With LDA, we obtain for monoclinic NaSH (sodium hydrosulfide) [P2₁/m, monoclinic] (remark: doubtful: it relaxed to a cell whose proportions differ from the given one's by over 8%) a relative total energy (Pbcm phase taken as zero) of 2.89 meV/atom.